Computed values

Task: estimate the r²SCAN shifted to the HSE06 gap result for monoclinic OsPS in P2₁/c.
Answer: refractive index at long wavelengths 3.68, electronic permittivity 13.6, refractive index at 589 nm 4.58, birefringence at long wavelengths 0.097, birefringence at 589 nm 0.949 and onset of direct absorption at 1 per μm 2.05 eV

Q: What does r²SCAN shifted to the HSE06 gap give for Na2Sc(CO3)(PO4) in P21/m?
A: The refractive index at long wavelengths is 1.57, the electronic permittivity is 2.45, the refractive index at 589 nm is 1.58, the birefringence at long wavelengths is 0.085, the birefringence at 589 nm is 0.089 and the Abbe number is 60.

Task: estimate the r²SCAN shifted to the HSE06 gap with spin–orbit coupling result for Rb4CaU3S12 in Im-3m.
Answer: refractive index at long wavelengths 3.04, electronic permittivity 9.23, refractive index at 589 nm 2.53, onset of direct absorption at 1 per μm 1.00 eV, calculated onset above band gap 0.04 eV and onset of direct absorption at 10 per μm 1.10 eV

Task: estimate the r²SCAN+U shifted to the HSE06 gap result for rhombohedral Ba₂La₂NiTe₂O₁₂ in R3̄.
Answer: refractive index at long wavelengths 1.99, electronic permittivity 3.97, refractive index at 589 nm 2.03, birefringence at long wavelengths 0.044, birefringence at 589 nm 0.048 and Abbe number 39

Task: estimate the r²SCAN+U shifted to the HSE06 gap result for monoclinic NaCrAs₂O₇ in C2.
Answer: refractive index at long wavelengths 1.80, electronic permittivity 3.24, refractive index at 589 nm 1.83, birefringence at long wavelengths 0.042, birefringence at 589 nm 0.044 and Abbe number 40

Task: estimate the r²SCAN shifted to the HSE06 gap result for trigonal Cs₃Ag₂CdF₉ in P3̄m1.
Answer: refractive index at long wavelengths 3.74, electronic permittivity 14.0, refractive index at 589 nm 0.22, birefringence at long wavelengths 0.958, birefringence at 589 nm 0.304 and onset of direct absorption at 1 per μm 0.41 eV

Task: estimate the r²SCAN+rVV10 shifted to the HSE06 gap result for trigonal LiTlSnBr₆ in P3̄1c.
Answer: refractive index at long wavelengths 2.02, electronic permittivity 4.09, refractive index at 589 nm 2.18, birefringence at long wavelengths 0.017, birefringence at 589 nm 0.039 and onset of direct absorption at 1 per μm 2.36 eV

Q: What does r²SCAN+U shifted to the HSE06 gap give for FrFeMo2O8 in P-3?
A: The refractive index at long wavelengths is 1.89, the electronic permittivity is 3.56, the refractive index at 589 nm is 1.94, the birefringence at long wavelengths is 0.008, the birefringence at 589 nm is 0.006 and the Abbe number is 22.

Q: What does r²SCAN+U shifted to the HSE06 gap give for monoclinic Mg(VO)₂(PO₄)₂ in C2/m?
A: The refractive index at long wavelengths is 1.78, the electronic permittivity is 3.18, the refractive index at 589 nm is 1.81, the birefringence at long wavelengths is 0.196, the birefringence at 589 nm is 0.209 and the Abbe number is 38.

Task: estimate the r²SCAN shifted to the HSE06 gap result for BaSiF6 in Fm-3m.
Answer: refractive index at long wavelengths 1.32, electronic permittivity 1.75, refractive index at 589 nm 1.33, Abbe number 120, onset of direct absorption at 1 per μm 9.93 eV and calculated onset above band gap 0.88 eV

Task: estimate the r²SCAN shifted to the HSE06 gap result for monoclinic KEuP₄O₁₂ in P2₁.
Answer: refractive index at long wavelengths 1.59, electronic permittivity 2.53, refractive index at 589 nm 1.61, birefringence at long wavelengths 0.015, birefringence at 589 nm 0.020 and Abbe number 29

Q: What does r²SCAN+rVV10 shifted to the HSE06 gap give for trigonal NaZnScCl₆ in P3̄1c?
A: The refractive index at long wavelengths is 1.79, the electronic permittivity is 3.21, the refractive index at 589 nm is 1.82, the birefringence at long wavelengths is 0.029, the birefringence at 589 nm is 0.033 and the Abbe number is 34.

Q: What does r²SCAN+rVV10 shifted to the HSE06 gap give for tetragonal KNa₂SbSe₄ in I4̄2m?
A: The refractive index at long wavelengths is 2.17, the electronic permittivity is 4.71, the refractive index at 589 nm is 2.33, the birefringence at long wavelengths is 0.056, the birefringence at 589 nm is 0.062 and the onset of direct absorption at 1 per μm is 2.94 eV.

Task: estimate the r²SCAN+rVV10 shifted to the HSE06 gap result for monoclinic Rb₂ScNpTe₄ in P2/m.
Answer: refractive index at long wavelengths 2.57, electronic permittivity 6.62, refractive index at 589 nm 3.19, birefringence at long wavelengths 0.335, birefringence at 589 nm 0.870 and onset of direct absorption at 1 per μm 1.43 eV

Task: estimate the r²SCAN+U shifted to the HSE06 gap result for LaCrUO6 in P-31c.
Answer: refractive index at long wavelengths 2.08, electronic permittivity 4.31, refractive index at 589 nm 2.13, birefringence at long wavelengths 0.127, birefringence at 589 nm 0.144 and Abbe number 25

Q: What does r²SCAN+rVV10 shifted to the HSE06 gap give for hexagonal WTe₂ in P6̄m2?
A: The refractive index at long wavelengths is 3.72, the electronic permittivity is 13.9, the refractive index at 589 nm is 4.46, the birefringence at long wavelengths is 0.800, the birefringence at 589 nm is 1.172 and the onset of direct absorption at 1 per μm is 1.42 eV.